Computed values

| Formula | Space group | Functional | Remark | Calculated band gap [eV] |
|---|---|---|---|---|
| Na9 S16 Sb1 W3 | P-4 | HSE06 | - | 2.57 |
| F26 Mo1 Pb2 Te2 | P-1 | HSE06 | - | 4.71 |
| Cu1 Nd1 S2 | P21/c | HSE06 | 4f levels left out | 2.07 |
| Fe2 Ni1 O4 | I-42d | HSE06 | - | 2.93 |
| Br4 Rb2 Si1 | P21/m | HSE06 | - | 4.07 |
| Ga15 Pb1 Sb15 Sn1 | R3m | HSE06 | - | 0.53 |
| chalcopyrite GaAlAs2 | - | HSE06+D3 | - | 2.02 |
| LaLu(BO3)2 | P21/m | HSE06 | - | 6.00 |